We ran r²SCAN with HSE06 band edges on a substitutional C atom (CGe) in type-II clathrate Ge (8a site at x = 0.12, y = 0.12, z = 0.12, growth conditions giving the lowest defect formation energy) and found that its defect formation enthalpy with the Fermi energy at midgap is 2.04 eV.